Calculated properties

With r2SCAN, we obtain for orthorhombic Ag2SiO3 (silver metasilicate) (P2_12_12_1) an Ag rms displacement from equilibrium along a, ⟨u_a²⟩^(1/2), at 298 K of 0.118 Å, a square root of the b-axis mean-square displacement of Ag at 298 K of 0.122 Å, an Ag c-axis RMS displacement at 298 K of 0.134 Å, a Si rms displacement from equilibrium along a, ⟨u_a²⟩^(1/2), at 298 K of 0.086 Å, a square root of the b-axis mean-square displacement of Si at 298 K of 0.092 Å and a Si c-axis RMS displacement at 298 K of 0.093 Å.
Calculations on tetragonal Ir2LaSi2 (I4/mmm) with r2SCAN yield a La c-axis RMS displacement at 298 K of 0.065 Å, an rms displacement of La perpendicular to c at 298 K of 0.067 Å, an Ir c-axis RMS displacement at 298 K of 0.066 Å, an rms displacement of Ir perpendicular to c at 298 K of 0.051 Å, a Si c-axis RMS displacement at 298 K of 0.073 Å and an rms displacement of Si perpendicular to c at 298 K of 0.063 Å.
With r2SCAN+U, we obtain for inverse spinel NiFe2O4 (Imma) an O rms displacement from equilibrium along a, ⟨u_a²⟩^(1/2), at 298 K of 0.071 Å, a square root of the b-axis mean-square displacement of O at 298 K of 0.071 Å and an O c-axis RMS displacement at 298 K of 0.071 Å.
Calculations on orthorhombic Nb5B6 (Cmmm) with r2SCAN yield a Nb rms displacement from equilibrium along a, ⟨u_a²⟩^(1/2), at 298 K of 0.043 Å, a square root of the b-axis mean-square displacement of Nb at 298 K of 0.044 Å, a Nb c-axis RMS displacement at 298 K of 0.046 Å, a B rms displacement from equilibrium along a, ⟨u_a²⟩^(1/2), at 298 K of 0.059 Å, a square root of the b-axis mean-square displacement of B at 298 K of 0.062 Å and a B c-axis RMS displacement at 298 K of 0.061 Å.
Calculations on Mn4SiO7 (P63) with r2SCAN+U yield a Mn c-axis RMS displacement at 298 K of 0.076 Å, an rms displacement of Mn perpendicular to c at 298 K of 0.077 Å, a Si c-axis RMS displacement at 298 K of 0.060 Å, an rms displacement of Si perpendicular to c at 298 K of 0.073 Å, an O c-axis RMS displacement at 298 K of 0.077 Å and an rms displacement of O perpendicular to c at 298 K of 0.086 Å.
Calculations on rhombohedral RhFe3Zn2O8 (R-3m) with r2SCAN+U yield an O c-axis RMS displacement at 298 K of 0.069 Å and an rms displacement of O perpendicular to c at 298 K of 0.072 Å.
With r2SCAN, we obtain for MgSi(BO3)2 (R-3) a Mg c-axis RMS displacement at 298 K of 0.069 Å, an rms displacement of Mg perpendicular to c at 298 K of 0.070 Å, a Si c-axis RMS displacement at 298 K of 0.057 Å, an rms displacement of Si perpendicular to c at 298 K of 0.050 Å, a B c-axis RMS displacement at 298 K of 0.068 Å and an rms displacement of B perpendicular to c at 298 K of 0.055 Å.
With r2SCAN+rVV10, we obtain for CdInSbS (R3m) a S c-axis RMS displacement at 298 K of 0.117 Å and an rms displacement of S perpendicular to c at 298 K of 0.124 Å.
Calculations on tetragonal Au2Sr4BaO8 (I4/mmm) with r2SCAN yield a Ba c-axis RMS displacement at 298 K of 0.101 Å, an rms displacement of Ba perpendicular to c at 298 K of 0.083 Å, a Sr c-axis RMS displacement at 298 K of 0.088 Å, an rms displacement of Sr perpendicular to c at 298 K of 0.097 Å, an Au c-axis RMS displacement at 298 K of 0.074 Å and an rms displacement of Au perpendicular to c at 298 K of 0.070 Å.
Calculations on K3ScSb2O6 (P-3m1) with r2SCAN yield an O c-axis RMS displacement at 298 K of 0.123 Å and an rms displacement of O perpendicular to c at 298 K of 0.109 Å.
With r2SCAN, we obtain for paracostibite (cobalt antimony sulfide) a S rms displacement from equilibrium along a, ⟨u_a²⟩^(1/2), at 298 K of 0.064 Å, a square root of the b-axis mean-square displacement of S at 298 K of 0.065 Å and a S c-axis RMS displacement at 298 K of 0.063 Å.
With r2SCAN+rVV10, we obtain for monoclinic SnIn2CaTe4 (P2/m) a Ca rms displacement from equilibrium along a, ⟨u_a²⟩^(1/2), at 298 K of 0.123 Å, a square root of the b-axis mean-square displacement of Ca at 298 K of 0.116 Å, a Ca c-axis RMS displacement at 298 K of 0.122 Å, an In rms displacement from equilibrium along a, ⟨u_a²⟩^(1/2), at 298 K of 0.135 Å, a square root of the b-axis mean-square displacement of In at 298 K of 0.131 Å and an In c-axis RMS displacement at 298 K of 0.135 Å.
Calculations on monoclinic Bi2FeO7Se2Cl3 (P2_1/m) with r2SCAN+U+rVV10 yield a Se rms displacement from equilibrium along a, ⟨u_a²⟩^(1/2), at 298 K of 0.097 Å, a square root of the b-axis mean-square displacement of Se at 298 K of 0.079 Å, a Se c-axis RMS displacement at 298 K of 0.088 Å, a Cl rms displacement from equilibrium along a, ⟨u_a²⟩^(1/2), at 298 K of 0.117 Å, a square root of the b-axis mean-square displacement of Cl at 298 K of 0.136 Å and a Cl c-axis RMS displacement at 298 K of 0.127 Å.
With r2SCAN, we obtain for ν-dysprosium borate (P-1) a Dy rms displacement from equilibrium along a, ⟨u_a²⟩^(1/2), at 298 K of 0.064 Å, a square root of the b-axis mean-square displacement of Dy at 298 K of 0.063 Å, a Dy c-axis RMS displacement at 298 K of 0.061 Å, a B rms displacement from equilibrium along a, ⟨u_a²⟩^(1/2), at 298 K of 0.069 Å, a square root of the b-axis mean-square displacement of B at 298 K of 0.069 Å and a B c-axis RMS displacement at 298 K of 0.069 Å.
With r2SCAN, we obtain for tetragonal AlGaCu2Se4 (I-42m) a Cu c-axis RMS displacement at 298 K of 0.128 Å, an rms displacement of Cu perpendicular to c at 298 K of 0.127 Å, a Ga c-axis RMS displacement at 298 K of 0.098 Å, an rms displacement of Ga perpendicular to c at 298 K of 0.098 Å, an Al c-axis RMS displacement at 298 K of 0.099 Å and an rms displacement of Al perpendicular to c at 298 K of 0.095 Å.
With r2SCAN, we obtain for orthorhombic RuTiSr4O8 (Cmmm) a Ru rms displacement from equilibrium along a, ⟨u_a²⟩^(1/2), at 298 K of 0.049 Å, a square root of the b-axis mean-square displacement of Ru at 298 K of 0.061 Å, a Ru c-axis RMS displacement at 298 K of 0.049 Å, an O rms displacement from equilibrium along a, ⟨u_a²⟩^(1/2), at 298 K of 0.094 Å, a square root of the b-axis mean-square displacement of O at 298 K of 0.088 Å and an O c-axis RMS displacement at 298 K of 0.094 Å.
Calculations on tetragonal ZrGaSbO6 (P4_2nm) with r2SCAN yield a Ga c-axis RMS displacement at 298 K of 0.055 Å, an rms displacement of Ga perpendicular to c at 298 K of 0.067 Å, a Zr c-axis RMS displacement at 298 K of 0.054 Å, an rms displacement of Zr perpendicular to c at 298 K of 0.069 Å, a Sb c-axis RMS displacement at 298 K of 0.048 Å and an rms displacement of Sb perpendicular to c at 298 K of 0.055 Å.
With r2SCAN+rVV10, we obtain for monoclinic SnSrS2 (P2_1/c) a S rms displacement from equilibrium along a, ⟨u_a²⟩^(1/2), at 298 K of 0.111 Å, a square root of the b-axis mean-square displacement of S at 298 K of 0.111 Å and a S c-axis RMS displacement at 298 K of 0.108 Å.
Calculations on orthorhombic Ba3Se2S (Immm) with r2SCAN+rVV10 yield a S rms displacement from equilibrium along a, ⟨u_a²⟩^(1/2), at 298 K of 0.105 Å, a square root of the b-axis mean-square displacement of S at 298 K of 0.113 Å and a S c-axis RMS displacement at 298 K of 0.106 Å.
With r2SCAN, we obtain for monoclinic Mg3Ba2H10 (C2/m) a H rms displacement from equilibrium along a, ⟨u_a²⟩^(1/2), at 298 K of 0.163 Å, a square root of the b-axis mean-square displacement of H at 298 K of 0.161 Å and a H c-axis RMS displacement at 298 K of 0.166 Å.
With r2SCAN, we obtain for gudmundite (FeSbS) a S rms displacement from equilibrium along a, ⟨u_a²⟩^(1/2), at 298 K of 0.061 Å, a square root of the b-axis mean-square displacement of S at 298 K of 0.060 Å and a S c-axis RMS displacement at 298 K of 0.060 Å.
Calculations on monoclinic GaZnAgSe3 (Cm) with r2SCAN+rVV10 yield a Ga rms displacement from equilibrium along a, ⟨u_a²⟩^(1/2), at 298 K of 0.111 Å, a square root of the b-axis mean-square displacement of Ga at 298 K of 0.110 Å, a Ga c-axis RMS displacement at 298 K of 0.114 Å, a Se rms displacement from equilibrium along a, ⟨u_a²⟩^(1/2), at 298 K of 0.114 Å, a square root of the b-axis mean-square displacement of Se at 298 K of 0.123 Å and a Se c-axis RMS displacement at 298 K of 0.115 Å.
Calculations on monoclinic Yb2LiCl5 (C2/c) with r2SCAN yield a Cl rms displacement from equilibrium along a, ⟨u_a²⟩^(1/2), at 298 K of 0.123 Å, a square root of the b-axis mean-square displacement of Cl at 298 K of 0.126 Å and a Cl c-axis RMS displacement at 298 K of 0.119 Å.
Calculations on trigonal Ni2MgO3 (P-3m1) with r2SCAN+U yield a Mg c-axis RMS displacement at 298 K of 0.066 Å, an rms displacement of Mg perpendicular to c at 298 K of 0.062 Å, a Ni c-axis RMS displacement at 298 K of 0.059 Å, an rms displacement of Ni perpendicular to c at 298 K of 0.059 Å, an O c-axis RMS displacement at 298 K of 0.066 Å and an rms displacement of O perpendicular to c at 298 K of 0.065 Å.
With r2SCAN, we obtain for BaNd2CuO5 (P4/mbm) a Ba c-axis RMS displacement at 298 K of 0.085 Å, an rms displacement of Ba perpendicular to c at 298 K of 0.088 Å, a Nd c-axis RMS displacement at 298 K of 0.068 Å, an rms displacement of Nd perpendicular to c at 298 K of 0.061 Å, a Cu c-axis RMS displacement at 298 K of 0.057 Å and an rms displacement of Cu perpendicular to c at 298 K of 0.070 Å.
With r2SCAN, we obtain for rhombohedral HgSrO2 (R-3m) a Sr c-axis RMS displacement at 298 K of 0.103 Å, an rms displacement of Sr perpendicular to c at 298 K of 0.114 Å, a Hg c-axis RMS displacement at 298 K of 0.089 Å, an rms displacement of Hg perpendicular to c at 298 K of 0.131 Å, an O c-axis RMS displacement at 298 K of 0.094 Å and an rms displacement of O perpendicular to c at 298 K of 0.135 Å.
Calculations on monoclinic TaHfO3N (P2_1) with r2SCAN yield an O rms displacement from equilibrium along a, ⟨u_a²⟩^(1/2), at 298 K of 0.067 Å, a square root of the b-axis mean-square displacement of O at 298 K of 0.071 Å, an O c-axis RMS displacement at 298 K of 0.069 Å, a N rms displacement from equilibrium along a, ⟨u_a²⟩^(1/2), at 298 K of 0.063 Å, a square root of the b-axis mean-square displacement of N at 298 K of 0.060 Å and a N c-axis RMS displacement at 298 K of 0.060 Å.
With r2SCAN, we obtain for tetragonal Mg2LaH7 (P4_12_12) a La c-axis RMS displacement at 298 K of 0.075 Å, an rms displacement of La perpendicular to c at 298 K of 0.072 Å, a Mg c-axis RMS displacement at 298 K of 0.101 Å, an rms displacement of Mg perpendicular to c at 298 K of 0.090 Å, a H c-axis RMS displacement at 298 K of 0.154 Å and an rms displacement of H perpendicular to c at 298 K of 0.150 Å.
With r2SCAN+U+rVV10, we obtain for tetragonal Rb2MnCl4 (rubidium tetrachloromanganate(II)) (I4/mmm) a Rb c-axis RMS displacement at 298 K of 0.135 Å, an rms displacement of Rb perpendicular to c at 298 K of 0.175 Å, a Mn c-axis RMS displacement at 298 K of 0.127 Å, an rms displacement of Mn perpendicular to c at 298 K of 0.110 Å, a Cl c-axis RMS displacement at 298 K of 0.149 Å and an rms displacement of Cl perpendicular to c at 298 K of 0.160 Å.
With r2SCAN, we obtain for monoclinic Al2Ca3P4 (C2/c) a Ca rms displacement from equilibrium along a, ⟨u_a²⟩^(1/2), at 298 K of 0.094 Å, a square root of the b-axis mean-square displacement of Ca at 298 K of 0.091 Å, a Ca c-axis RMS displacement at 298 K of 0.126 Å, an Al rms displacement from equilibrium along a, ⟨u_a²⟩^(1/2), at 298 K of 0.085 Å, a square root of the b-axis mean-square displacement of Al at 298 K of 0.081 Å and an Al c-axis RMS displacement at 298 K of 0.086 Å.
Calculations on tetragonal SnGaAgS4 (I-4) with r2SCAN+rVV10 yield an Ag c-axis RMS displacement at 298 K of 0.160 Å, an rms displacement of Ag perpendicular to c at 298 K of 0.161 Å, a Ga c-axis RMS displacement at 298 K of 0.110 Å, an rms displacement of Ga perpendicular to c at 298 K of 0.122 Å, a Sn c-axis RMS displacement at 298 K of 0.112 Å and an rms displacement of Sn perpendicular to c at 298 K of 0.107 Å.
Calculations on HoBi2O4Cl (P4/mmm) with r2SCAN yield a Cl c-axis RMS displacement at 298 K of 0.136 Å and an rms displacement of Cl perpendicular to c at 298 K of 0.127 Å.